## (100) FeB-type titanium monosilicide surface, 9.8 Å film
GGA-PBE results
vacuum work function: 3.0 eV